DFT results

PBEsol run on La4RuZn3 [Fmmm] finished: density of states within about 0.4 eV of the Fermi level = 0.791 states/eV per atom
HSE06 run on BaGaGeH [P3m1], neutral V_{H} defect, vs. pure elements, 36 atoms/cell (remark: doubtful: it includes the strain energy of another functional's geometry) finished: formation energy = 0.66 eV
PBEsol run on HgZn2Te3 (mercury zinc telluride) [Imm2], (010) face, 6.6 Å slab finished: electron affinity = 3.76 eV
r2SCAN run on Sc5TiIn6 intermetallic [Immm], (001) face, 13.3 Å slab finished: mean distance to the nearest neighbour = 3.081 Å, distance between the film's outermost nuclei = 11.28 Å, shortest distance between two atoms = 3.021 Å
AM05 run on Cd3Hg3S5Te [P3m1] finished: calculated gap between filled and empty levels = 0.000 eV
r2SCAN run on NaBiF6 (sodium bismuth fluoride) [R-3], Mg_{Na} defect, 1/4 substitution (remark: doubtful) finished: substitution energy = -2.54 eV
PET-OMat-S (machine-learned potential) run on Ti2NbAl3 intermetallic [Cmmm] (remark: without LO-TO splitting) finished: highest zone-center phonon = 303 cm⁻¹
mBEEF run on Rh2Al5 intermetallic [P6_3/mmc] finished: formation energy = -0.88 eV per atom
HSE06 run on ordered PbSe0.5Te0.5 [C2/m] finished: calculated gap between filled and empty levels = 0.992 eV
PBEsol run on YAgTeS [Cmm2] (remark: doubtful) finished: hole mass (harmonic mean over directions) = 0.448 m_e
BLYP run on HfPd2Au intermetallic [P4/mmm], (110) face, 7.3 Å slab (remark: doubtful: it includes the strain energy of another functional's geometry) finished: surface energy = 0.74 J/m²
MACE-MPA-0 (machine-learned potential) run on Ni5Co2Cu4 intermetallic [Cm] finished: volume = 11.3 Å³ per atom
BEEF-vdW run on Ca2PdAl3 intermetallic [R-3m], In_{Al} defect, 1/12 substitution (remark: doubtful: it includes the strain energy of another functional's geometry) finished: substitution energy = 0.24 eV
rev-vdW-DF2 run on Ba2AuCu intermetallic [Amm2], neutral V_{Ba} defect (6-fold site), vs. pure elements, 24 atoms/cell (remark: doubtful: it includes the strain energy of another functional's geometry) finished: formation energy = 1.93 eV
r2SCAN+rVV10 run on Sb4Te3 [C2/m], Mn substituting for Sb (site 4 of 4), 1 in 24 (remark: doubtful: the moment doesn't fit the electron count, so bands are partly filled on this k-mesh) finished: net spin moment of the cell = 4.222 μB, largest spin moment on one atom = 4.313 μB
PBEsol run on Sc5TeSe5 [P-1] finished: density of states within about 0.4 eV of the Fermi level = 0.469 states/eV per atom
r2SCAN run on scheelite-type ScVO4 [I4_1/a] finished: formation energy = -3.12 eV per atom
WC run on SrMnF5 (strontium manganese fluoride) [C2/c], Br_{F} defect (site 1 of 3), 1/20 substitution (remark: not the ground state) finished: net spin moment of the cell = 16 μB, largest spin moment on one atom = 3.650 μB
MACE-MPA-0+D3(BJ) (machine-learned potential) run on 2H-CuAlO2, Se_{O} defect, 1/16 substitution finished: substitution energy = 5.92 eV
PBEsol+D3(BJ) run on SnAs (tin arsenide) [P6_3/mmc], (10-10) face, 10.3 Å slab (remark: doubtful) finished: density of states within about 0.2 eV of the Fermi level = 0.453 states/eV per atom
HSE06 run on CdZn3Te4 [R3m], neutral Cd-on-Te antisite (site 4 of 4), 32-atom cell finished: calculated widest gap near the Fermi level = 0.462 eV
HSEsol run on Zr3Ni [Cmcm] finished: density of states within about 0.2 eV of the Fermi level = 0.829 states/eV per atom
HSE06 run on TaWMo2N4 (tantalum tungsten molybdenum nitride) [P-3m1], Mn_{Mo} defect, 1/8 substitution finished: density of states within about 0.4 eV of the Fermi level = 0.271 states/eV per atom, spin polarisation near the Fermi level = 5.46 %, net spin moment of the cell = 4.158 μB, largest spin moment on one atom = 3.997 μB
PBEsol run on antiperovskite MgCo3C finished: density of states within about 0.4 eV of the Fermi level = 0.915 states/eV per atom, spin polarisation near the Fermi level = -26.87 %, largest spin moment on one atom = 0.369 μB